Computed values

PBE run on Ca2CuS3 (P-6) finished: density of states within about 0.2 eV of the Fermi energy = 0.668 states/eV per atom, spin polarisation in the vicinity of the Fermi level = -38.23 %, largest local magnetic moment (spin contribution) = 0.326 Bohr magnetons
PBE run on In3GaAl2N6 (P3m1) finished: a-axis lattice constant = 3.362 Å, unit-cell edge length c = 16.52 Å, ρ = 5.669 g cm⁻³, mean nearest-neighbor separation = 1.996 Å, minimum first-shell coordination distance d_min of Ga = 1.950 Å, longest Ga bond length in the first coordination shell = 2.032 Å